Simulation summary

With r2SCAN ΔSCF on r2SCAN+rVV10 geometries, we obtain for a surface Ga atom (bonded to 5 O, and to O of the adsorbate; 1.8 Å below the adsorbate-free surface's top heavy atom) beside the adsorbed product of the step O-GaEt2* + N2O → O-GaEt(OEt)* + N2 (earlier: GaEt3 binds at O-H and loses Et as C2H6) on hydroxyl-terminated beta-Ga2O3 (010) surface carrying 5.8 OH/nm² at terminal sites and 5.8 OH/nm² at bridging sites (adsorption density 0.73 nm⁻²) (remark: its lab check passed, but had no case like this; the product may have lower forms) a Ga 2p3/2 core-level shift with respect to the substrate line of -0.15 eV, an initial-state component of the Ga 2p3/2 binding energy shift with respect to the substrate line of -0.33 eV and a Ga 2p3/2 XPS shift due to final-state effects, measured from the substrate's own peak of 0.18 eV.